First-principles data

At the r²SCAN level, the titanium vanadium silicide TiVSi (#129) (remark: without LO-TO splitting) shows a highest-frequency Γ mode without LO–TO splitting of 413 cm^-1.

At the GGA-PBEsol level, intermetallic TiNb5 (#65) (pressurized to 10 GPa) shows a lowest zone-centre optic mode frequency (negative when imaginary) of 115.0 cm^-1.

At the WC level, Cs2SeCl4Br2 (#139) shows a theoretical E_gap of 2.24 eV.

According to LDA, intermetallic ZrMoZn4 (#216) ((111) in-plane biaxial strain of -0.5%) has a theoretical E_gap of 0.00 eV.

At the PET-OMat-S+D3(BJ) (machine-learned potential) level, ferroelectric LiTaO3 (R3c) (+4.5% biaxial strain in the (0001) plane) shows a strain-induced change in total energy of 27.91 meV/atom and an average in-plane stress (σxx + σyy)/2 (tensile > 0) of 8.750 GPa.

At the DD-r2SCANH level, Na2SrPbCl6 (R3) shows a theoretical E_gap of 6.99 eV.

According to GGA-PBEsol, GaBAs2 (R3m) has a volume of 18.0 A^3/atom.

At the rMGGAC level, Pt3TeS2Se3 (#8) shows a theoretical E_gap of 0.23 eV.

At the r2SCAN-L level, NiAl (P6/mmm) shows a DOS within ~0.2 eV of EF of 0.377 states/eV per atom.

At the GW (G₀W₀@PBE) level, rock salt CsF (#225) shows a theoretical direct band gap of 8.614 eV.

At the HSE06 level, the titanium vanadium aluminum carbide Ti3V3Al2C4 (#164) shows a volume of 11.6 A^3/atom.

According to GGA-PBEsol, L12 TiCo3 (Pm-3m) (remark: without LO-TO splitting) has a highest-frequency Γ mode without LO–TO splitting of 297 cm^-1.

At the r²SCAN level, the calcium palladium platinum germanide CaPdPtGe2 (#119) shows a volume of 18.8 A^3/atom.

According to r²SCAN, the lithium arsenide Li3As (#225) has an E_form of -0.82 eV/atom. Measurements on Li3As (P63/mmc) find a formation enthalpy of -340 kJ/mol, or -0.881 eV/atom.

At the r²SCAN level, intermetallic PtZn3 (#25) shows an electron-phonon coupling constant λ of 0.437 and an electron MFP at 300 K of 11.32 nm.

At the PET-OMat-S (machine-learned potential) level, intermetallic Fe2MnPd (#65) (remark: not the ground state) shows an arithmetic mean of the Voigt and Reuss shear moduli of 69.60 GPa, a Hill-averaged Young's modulus of 171.2 GPa, a Poisson's ratio (Hill) of 0.230, a polycrystalline longitudinal elastic wave velocity vl of 4.726 km s⁻¹, a transverse sound velocity vt of the polycrystalline aggregate of 2.799 km s⁻¹ and a θD from the mean sound velocity of 395.0 K.